First-principles data

According to PET-MAD-S 1.6 (machine-learned potential), tungsten phosphide [I41md] has a formation enthalpy of -0.39 eV atom⁻¹.
At the DFT (PBE) level, CHf2N2Ti [P3m1] shows a formation enthalpy of -1.49 eV atom⁻¹.